Computed values

According to DFT-LDA, substitutional Hf on the Zr site (Hf(Zr)) in C15 ZrMo₂ (1 in every 8 substituted) (remark: doubtful: it includes the strain energy of another functional's geometry) has a substitution energy of -0.07 eV.

At the HSE06 hybrid DFT level, zirconium niobium nitride (ZrNbN₂) in P6₃mc, no. 186 shows a bulk modulus of 295 GPa.

At the HSE06 hybrid DFT level, La₈AgCu₂ intermetallic in C2/m, no. 12 shows a computed band gap of 0.00 eV.

At the r2SCAN meta-GGA level, substitutional Cl on the S site (Cl(S)) in S1 Te1 W1 in F-43m, no. 216 (1 in every 16 substituted) (remark: doubtful: the cells may differ in a second way, such as a distortion that only some of them made, so their differences needn't come from the stated change) shows a substitution energy of 0.48 eV.

According to DFT (PBEsol), a neutral vacant W site (Va(W)) in W₄Mo intermetallic in I4/m, no. 87 (supercell of 25 atoms, under tungsten-rich conditions) (remark: doubtful) has a formation energy of 3.39 eV.

According to rMS-RPBEl, a (110)-oriented surface of Ti₂NbRh₃ intermetallic in P4/mmm, no. 123 (film 4.1 angstroms in thickness) (remark: doubtful: it includes the strain energy of another functional's geometry) has a surface energy of 2.09 J/m².

At the vdW-DF-cx level, a (110)-oriented surface of Ni₄Cu intermetallic in I4/m, no. 87 (film 3.9 angstroms in thickness) shows a density of states within about 0.2 eV of the Fermi level of 1.950 states/eV per atom, a spin polarisation near the Fermi level of -78.31 % and a largest spin moment on one atom of 0.736 μB.

According to HSE06 hybrid DFT, the (010) surface of Ag2NiGaF8 in Cmmm (7.4 Å film) (remark: doubtful) has a computed band gap of 0.35 eV.